Computed values

1. gaseous Pt(HCOO)F5: r²SCAN-D4//ωB97X-D3(BJ) (remark: the singlet is spin-contaminated, so the true gap may be twice this; strong spin-orbit coupling is left out) energy of the singlet relative to the triplet 13.5 kJ/mol
2. gaseous Mo(SiH3O)2(acac)2, acac: acetylacetonate: ωB97M-V//ωB97X-D3(BJ) (remark: the singlet is spin-contaminated, so the true gap may be twice this) energy of the singlet relative to the triplet 34.8 kJ/mol
3. gaseous PtBrF5: PW6B95-D3(BJ)//ωB97X-D3(BJ) (remark: the singlet is spin-contaminated, so the true gap may be twice this; strong spin-orbit coupling is left out) energy of the singlet relative to the triplet 5.2 kJ/mol
4. gaseous CoO(CH2CHCH2)(CO)2: ωB97M-V//ωB97X-D3(BJ) (remark: the singlet is spin-contaminated, so the true gap may be twice this; a species has a lower, rearranged form) energy of the singlet relative to the triplet 25.2 kJ/mol
5. gaseous Co((CH3)3CNH)(CO)3: PBE0-D3(BJ)//ωB97X-D3(BJ) (remark: a ground state's spin is unsure) energy of the singlet relative to the triplet 18.6 kJ/mol
6. gaseous Ir(SiClF2)Cl2: ωB97M-V//ωB97X-D3(BJ) (remark: the singlet is spin-contaminated, so the true gap may be twice this; strong spin-orbit coupling is left out) energy of the singlet relative to the triplet 18.3 kJ/mol